First-principles data

Within DFT (PBE), titanium orthosilicate in Cmmm (+1.6% biaxial strain in the (001) plane) (remark: without LO-TO splitting) is found to have an ω_max(Γ) of 798 1/cm.
Within DFT (PBE), HfZr₄CN₄ in R3m (+3% biaxial strain in the (0001) plane) is found to have an a-axis lattice constant of 3.360 Å, a c of 39.05 Å, a ρ of 7.980 g/cm^3, a mean nearest-neighbor separation of 2.315 Å, a smallest first-neighbour distance of hafnium of 2.291 Å and a longest Hf–neighbour distance in the first coordination sphere of 2.294 Å.
Within HSE06 hybrid DFT, a 2D form of WSSe (remark: doubtful: the step to a band edge, which was taken from another method's bands, may not hold here) is found to have a calculated bandgap of 2.45 eV.
A 2D form of Hf₃S₅Se (+1.5% biaxial strain in its plane) was studied in r2SCAN meta-GGA, where its electron affinity (EA) equals 4.97 eV.